DFT results

At the DFT-PBE level, orthorhombic ordered CoGe0.5Si0.5 (Pmn2_1, orthorhombic) shows a volume of 12 Å³ per atom. At the DFT-PBEsol level, tetragonal B1 In1 Sb2 (P-4m2, tetragonal) shows a volume of 25 Å³ per atom. According to DFT-PBE, Cd2Mg2SeTe3 (Pmm2) has a volume of 33 Å³ per atom. According to DFT (LDA), SnPbSi4Ge6 (Pmm2) (2 + 2 superlattice) has a volume of 23 Å³ per atom. At the PET-MAD-S 1.6 (machine-learned potential) level, MgZnSSe (Pm) (1 + 1 superlattice) shows a volume of 23 Å³ per atom. According to DFT-PBE, trigonal Al4 Ba1 Ca1 Pb2 Si2 (P3m1, trigonal) (1:1 superlattice) has a volume of 26 Å³ per atom. At the DFT-PBEsol level, PdPtBiSn (P3m1) (1 + 1 superlattice) shows a volume of 21 Å³ per atom. According to PET-OMAD-S (machine-learned potential), Al3PAsSb (P3m1) has a volume of 24 Å³ per atom. At the PET-OMAD-S (machine-learned potential) level, MgCdZn2Te4 (P3m1) (2 + 2 superlattice) shows a volume of 31 Å³ per atom. According to DFT-PBEsol, RbO (Immm) has a volume of 22 Å³ per atom. According to DFT-PBEsol, tetragonal Ag1 Pb1 (P4/mmm, tetragonal) (1:1 superlattice) has a volume of 23 Å³ per atom. According to SevenNet-0 (machine-learned potential), tetragonal Ba2 O6 Ru1 Ti1 (P4/mmm, tetragonal) has a volume of 13 Å³ per atom.